Crystal, Symmetry, System, Functional, Result
orthorhombic Bi2ClF5, "Immm, no. 71", -, r²SCAN, number of electrons in occupied 6s states per Bi atom 1.9; normalized first moment of the occupied Bi 6s projected density of states about the VBM -7.60 eV; number of electrons in occupied 6p states per Bi atom 1.0; normalized first moment of the occupied Bi 6p projected density of states about the VBM -4.08 eV; number of electrons in occupied 3p states per Cl atom 5.6; normalized first moment of the occupied Cl 3p projected density of states about the VBM -0.76 eV
tetragonal La2Ni4BiSb3, "P-4m2, no. 115", -, r²SCAN, CIE 1976 lightness 75; a* value 0.00; b* 7; chroma (C*ab) 7
rhombohedral EuGa2As2O7, "R32, no. 155", -, r²SCAN, avg. Bader charge (Eu) 1.70 e; avg. Bader charge (Ga) 1.95 e; avg. Bader charge (As) 1.76 e; avg. Bader charge (O) -1.30 e
tetragonal Ba3BeON2, "P4/mmm, no. 123", -, r2SCAN shifted to the HSE06 gap, refractive index in the long-wavelength limit 2.25; ion-clamped dielectric constant 5.07; optical constant n at 589 nm 2.32; long-wavelength Δn 0.238; optical birefringence at 589 nm 0.186; direct-transition absorption onset at α = 1 × 10⁴ cm⁻¹ 1.52 eV
tetragonal HfZn2Sn, "P4/mmm, no. 123", -, r²SCAN, number of electrons in occupied 5d states per Hf atom 3.9; occupied Hf 5d band centre relative to EF -2.63 eV; number of electrons in occupied 3d states per Zn atom 9.9; occupied Zn 3d band centre relative to EF -7.89 eV; number of electrons in occupied 5s states per Sn atom 1.4; occupied Sn 5s band centre relative to EF -8.67 eV
rhombohedral Fr4ZnSb2, "R-3m, no. 166", 121Sb Mössbauer spectroscopy, r2SCAN+rVV10, Sb isomer shift relative to InSb 0.53 mm/s; Mössbauer quadrupole coupling of antimony -4.40 mm/s; electric field gradient (EFG) Vzz at antimony nuclei 10.0 ×10²¹ V/m²; Sb-site field-gradient asymmetry parameter 0.00
Nb3Ru4Ge, R-3m, -, r²SCAN, spectral reflectance R(λ) at 450 nm 56 %; spectral reflectance R(λ) at 550 nm 57 %; spectral reflectance R(λ) at 633 nm 58 %; spectral reflectance R(λ) at 650 nm 58 %
monoclinic CaZn(SO4)2, "C2/m, no. 12", -, r²SCAN, hole effective mass along the b axis 1.7 mₑ; hole eff. mass (17° from [10−1]) 2.5 mₑ; effective hole mass along a direction tilted 23° from the normal to the a–b plane 11 mₑ